formula & symmetry & theory & remark & result \\
\hline
MgCd₂Zn₃S₃Se₃ & P31m, trigonal & PBE & doubtful & ε∞ (isotropic average) 6.273 \\
SnSi2CGe2 & Imm2 & PBE & - & lattice constant a 3.840 Å; lattice parameter b 11.32 Å; c lattice constant 5.425 Å; ρ_calc 4.675 g cm⁻³; average nearest-neighbor distance ⟨dNN⟩ 2.136 Å; minimum atomic pair distance r_min 1.898 Å \\